Simulation summary

r2SCAN predicts that a Se(S) center (site 4 of 5) in Mo2S7Sn2Te in Cm (substitution level 1/28) has a substitutional energy of 0.29 eV.
TM gives Mn substituting for Si (site 3 of 3) in Mg9Si5 in P63/m (1 in 10) (remark: doubtful: it includes the strain energy of another functional's geometry) a substitutional energy of 2.47 eV.
PBEsol gives a Pb(Au) center in Au2K3NaSb2 in Pm (substitution level 1/8) (remark: doubtful) a substitutional energy of 0.99 eV.
r²SCAN+rVV10 gives a Si(O) center (next to 4 Ca) in cubic pyrochlore Ca2O7Ta2 (substitution level 1/28) (remark: doubtful: it includes the strain energy of another functional's geometry) a substitutional energy of 10.73 eV.
MS1 gives a Pd(Pt) center in A15 PtTi3 (substitution level 1/8) (remark: doubtful: it includes the strain energy of another functional's geometry) a substitutional energy of 1.29 eV.
PBEsol gives an As(O) center in double perovskite CoNbO6Sr2 in Fm-3m (substitution level 1/24) (remark: doubtful) a substitutional energy of 8.00 eV.
PBEsol gives a Rh(Ir) center in InIr4Se8 in I-4m2 (substitution level 1/8) a substitutional energy of -0.43 eV.
PBEsol predicts that a Li(Pt) center (site 2 of 2) in TiAl3-type Pt3V (substitution level 1/24) has a substitutional energy of 0.06 eV.
r²SCAN+SOC predicts that an In(Al) center (site 1 of 2) in Al2Mo3W3 in Pmm2 (substitution level 1/8) has a substitutional energy of 1.77 eV.
vdW-DF-cx gives a Pd(Rh) center in LiRhSbSc in F-43m (substitution level 1/8) (remark: doubtful: it includes the strain energy of another functional's geometry) a substitutional energy of 0.91 eV.
PET-OMat-S (machine-learned potential) predicts that a Ge(Si) center (8-fold site) in Fe5Si3U in P4/mmm (substitution level 1/12) has a substitutional energy of 0.84 eV.
PBEsol predicts that an Y(Ba) center (9-fold site) in Ba5O14V5 in P-3m1 (substitution level 1/5) has a substitutional energy of 0.85 eV.
r²SCAN+D4 gives a Li(Hg) center (site 3 of 3) in Cd2Hg3Te7Zn2 in P1 (substitution level 1/6) (remark: doubtful: it includes the strain energy of another functional's geometry) a substitutional energy of -0.94 eV.
HSE06 gives a S(Se) center in CaLaSe2 in I41/amd (substitution level 1/16) (remark: doubtful: it includes the strain energy of another functional's geometry) a substitutional energy of -0.19 eV.
LDA gives an In(Al) center (site 2 of 2) in Al2IrLa in R3m (substitution level 1/16) (remark: doubtful: it includes the strain energy of another functional's geometry) a substitutional energy of 0.42 eV.
HSE06 predicts that Cd substituting for Ni in Ni2In3 in P-3m1 (1 in 12) has a substitutional energy of 1.17 eV.
MACE-MPA-0 (machine-learned potential) gives a Pt(Pd) center in AuPdTi6 in Pm-3 (substitution level 1/4) a substitutional energy of -1.25 eV.
HSE06 predicts that Cu substituting for Co in HfCoSi in P4/nmm (1 in 8) (remark: doubtful: it includes the strain energy of another functional's geometry) has a substitutional energy of 0.73 eV.
PBEsol gives a B(Ni) center in Ni2O4Si spinel (substitution level 1/8) a substitutional energy of -0.83 eV.
r2SCAN gives a Mn(Ge) center in GeS2 in I-42d (substitution level 1/10) a substitutional energy of 0.45 eV.
MS0 gives a Pb(Tl) center (6-fold site) in Cl9Nb2S4Tl5 in Immm (substitution level 1/10) (remark: doubtful: it includes the strain energy of another functional's geometry) a substitutional energy of 1.39 eV.
mBEEF predicts that Pd substituting for Si (9-fold site) in Ta5Si3 in Fmmm (1 in 12) (remark: doubtful: it includes the strain energy of another functional's geometry) has a substitutional energy of 1.19 eV.
LDA predicts that an Ag(Pb) center (site 2 of 3) in CdPb6Te7 in I4/mmm (substitution level 1/12) (remark: doubtful: it includes the strain energy of another functional's geometry) has a substitutional energy of 1.35 eV.
PBEsol gives Ge substituting for As in TaNbCAs in P-3m1 (1 in 8) a substitutional energy of 0.44 eV.
PBEsol predicts that an Ag(Pd) center (12-fold site) in NiPd2 in C2/m (substitution level 1/24) has a substitutional energy of 0.22 eV.
r²SCAN+rVV10 gives a Cs(Rb) center (site 3 of 3) in Ge2KRb3Zn2 in Pm (substitution level 1/12) a substitutional energy of -0.05 eV.
TM gives an I(Te) center (3-fold site) in Sb2SnTe4 in R-3m (substitution level 1/16) (remark: doubtful: it includes the strain energy of another functional's geometry) a substitutional energy of 0.24 eV.
PBEsol gives a La(Sr) center in AgMgSr2 in Fm-3m (substitution level 1/16) a substitutional energy of -0.06 eV.
HSE06 gives Mg substituting for Ga (site 2 of 3) in In2Ga3P3As2 in Cm (1 in 9) (remark: doubtful) a substitutional energy of 0.46 eV.
r2SCAN gives Na substituting for Ca in Cs2Ca2PAs in P4mm (1 in 8) a substitutional energy of 2.27 eV.
PET-OMat-S (machine-learned potential) gives Ge substituting for Mg in akimotoite (MgSiO3) in R-3 (1 in 8) a substitutional energy of 5.18 eV.
SevenNet-0 (machine-learned potential) gives Mg substituting for Ag in AuAg2Sn in P4/mmm (1 in 16) a substitutional energy of -0.75 eV.